Computed values

Task: estimate the PBE0-D3(BJ) on r2SCAN+rVV10 geometries result for the reaction Si-O + H2S → Si-SH + H-O of one molecule with one Si-O bond in vitreous SiO2 (one bond chosen as representative, 1.62 Å long, coordination 4 O at the attacked Si and 2 Si at the leaving O, angle at that O 142°) (remark: the same calculation in r2SCAN+rVV10 missed its lab check on reaction energies; a learned potential made the glass).
Answer: reaction energy ΔE referenced to the isolated molecule and the bare glass, negative if favorable 1.46 eV

Q: What does r²SCAN give for HfO2 (P21/c) (baddeleyite structure, axes a < b < c, β = 100°, in shear on (011) along [-100], other stresses relaxed)?
A: The elastic strain energy per atom at a shear strain of 17.5% is 119.9 meV/atom.

Q: What does r²SCAN give for an O atom (bonded to 1 In and 2 Zn; 3.65 Å from the defect) at interstitial H (charge -1; as H on metal; nearest metals In at 1.8 Å, Ga at 2.8 Å, In at 3.1 Å, In at 3.1 Å and Zn at 3.2 Å) in amorphous InGaZnO4 of low density (4.75 g/cm³) (remark: such values missed their lab check; a learned potential made the glass; usually not the lowest form at this charge)?
A: The oxygen-17 quadrupolar coupling C_Q is 5.65 MHz and the quadrupolar asymmetry is 0.51.

Q: What does r2SCAN ΔSCF on r2SCAN+rVV10 geometries give for a Cl atom (bonded to B, and to Ru of the surface) of intact adsorbed BCl3 on Ru(0001)-(2×2) with 0.25 ML of O in hcp sites (0.99 nm⁻² coverage) (remark: its lab check passed, but had no case like this; at best metastable, as a reacted form is lower)?
A: The Cl 2p3/2 core-level binding energy (CLBE, Fermi-level reference, aligned to one measured peak) is 198.95 eV.

Task: estimate the r²SCAN result for substitutional O on the N site at the (111) intrinsic stacking fault in cubic GaN (F-43m, cubic) (q = +1).
Answer: Bader charge of O at the site nearest the fault plane -1.35 e, nearest-neighbor distance of O on the site nearest the fault plane 2.03 Å, net atomic charge of O from Bader analysis, far from the fault -1.34 e and shortest interatomic distance to O at a site far from the fault 2.029 Å

Q: What does r2SCAN+rVV10 give for the reaction N-H* + Hf(MeCp)2Me2 → N-Hf(MeCp)2Me* + CH4 (Hf(MeCp)2Me2 = dimethylbis(methylcyclopentadienyl)hafnium) on amorphous Si3N4 surface with 4.3 NH2 nm⁻² and 4.3 NH nm⁻² (2.33 nm² supercell) (remark: its edge-sharing tetrahedra may be unusually reactive; one patch of a glass that a learned potential made; the slab has a lower form)?
A: The length of the Hf-N bond created by the reaction, measured in the product is 2.06 Å.

Task: estimate the ωB97M-V/SMD//B3LYP-D4 result for the breaking of the Si–N bond by two molecules of aqueous HF in a SiF3-N(SiH3)2 cluster representing silicon nitride (microsolvated by 3 additional H2O, c(preassociated etchant) = 1 mol/L, associative path) (remark: this method missed its lab check).
Answer: electronic energy of INT3 (adduct) relative to the separated reactants -100.8 kJ/mol, electronic energy of the fourth transition state relative to the separated reactants (Si-N breaks and 2 H transfers) -67.6 kJ/mol and E_elec(PC) rel. to isolated reactants -142.2 kJ/mol

Task: estimate the r²SCAN result for interstitial C solute atom at the Σ27 asymmetric grain boundary of bcc Mo, (1 -4 1)/(-11 -4 5), 35.4° (MLIP stability rank 7/67 (rank 1 most stable), solute coverage 0.79 atoms/nm²).
Answer: nearest-neighbor C-Mo distance (shortest) 2.07 Å, Bader charge of the C solute -1.53 e and V_Vor of solute C 9.8 Å³

Task: estimate the r²SCAN result for an O atom (bonded to 2 Ga and 1 Zn; 2.91 Å from the defect) at an O vacancy holding one H (charge -1; as H on metal; the missing O was bonded to 3 Ga; nearest metals Ga at 1.8 Å, Ga at 2.2 Å, Ga at 2.4 Å, Ga at 2.8 Å and Zn at 3.2 Å) in amorphous mixed oxide of indium, gallium and zinc in the atomic proportions 1:4:1 (remark: such values missed their lab check; a learned potential made the glass; it may ionize in a larger cell; metals trap two of the electrons, and in HSE06 such forms are almost never as stable as charge +1).
Answer: oxygen-17 quadrupolar coupling C_Q 4.35 MHz and quadrupolar asymmetry 0.56

Task: estimate the r2SCAN ΔSCF result for Sb at a substitutional site neighboring Te at a substitutional site in diamond cubic Si (charge +1, atom: Si with 3 Si at 2.34 to 2.36 Å and 1 Te at 2.55 Å, 2.5 Å from the defect) (remark: such values missed their lab check; one k-point can split like atoms by about 0.3 eV; the frozen core may make Si's shifts 10 to 20% too large).
Answer: Si 2p BE shift vs. pristine crystal 0.70 eV, initial-state component of the silicon 2p XPS chemical shift, referenced to the defect-free host 0.84 eV and final-state term of the Si 2p CLS (referenced to the defect-free bulk) -0.14 eV

Task: estimate the rev-vdW-DF2//r2SCAN+rVV10 result for HCl on the unpassivated (10-10) face of wurtzite ZnO (coverage 0.75 per nm², reacted: split into Cl (on Zn) and H (on O), 1 Cl-H bond opened) (remark: not checked against measurements).
Answer: adsorption energy of the reacted state relative to the gas-phase molecule (negative if exothermic) -1.99 eV

Task: estimate the r²SCAN result for interstitial H in the SiO2/Si(110) interface region (depth 1.5 Å in Si (interface 1), bonded to 2 Si in charge state +1 and to 1 Si in charge state -1) (remark: one site in one model; one charge is only metastable; its depth differs with its charge; the same calculation in HSE06 missed its lab check).
Answer: energy of the +1/-1 charge transition level above the valence-band maximum of silicon 0.78 eV